Crystal & Symmetry & Case & Theory & Calculated band gap Eg [eV] \\
\hline
Rb3Au2I & Immm, no. 71 & - & DFT-HSE06 & 3.27 \\
ordered Mg0.75Zn0.25O & Pmmm, no. 47 & - & PBEsol+D3(BJ) & 2.97 \\
CaCo2O6 & P-31m, no. 162 & under uniaxial strain of +2.25% in the [11-20] direction, other dimensions fixed & PBEsol+DMFT & 0.00 \\
ordered CaCuAs0.5Sb0.5 & P-6m2, no. 187 & (10-10)-plane biaxial strain: -1.2% & optB86b-vdW & 0.00 \\
ordered Hg0.5Zn0.5S0.5Te0.5 & I212121, no. 24 & -0.75% axial strain in the [001] direction & r2SCAN+SOC & 0.58 \\
InGa2As3 & C222 & on the lattice of InGa2P3 & MN12-SX & 1.43 \\
Nb5Ge & P2/m & - & vdW-DF2 & 0.00 \\
PbMnF6 & R-3, no. 148 & - & PBEsol+DMFT & 2.65 \\